{"formula": "thermal ALD of W on W(110) from WO2Cl2, then HCHO", "case": "doses: 10 Pa for 2 s then 100 Pa for 10 s, with 5 s purges", "xc": "a mean-field microkinetic model on r2SCAN+rVV10//rev-vdW-DF2 (worse than guessing on published processes)", "remark": "this model missed its lab check; saturation is unsure, as dense layers rebuild the surface; no growth of W, with solid W17O47 favoured; that may be false, as this functional puts deposition too far uphill", "net W growth per cycle (200 °C) [atoms/nm²]": 0.00, "net W growth per cycle (300 °C) [atoms/nm²]": 0.00}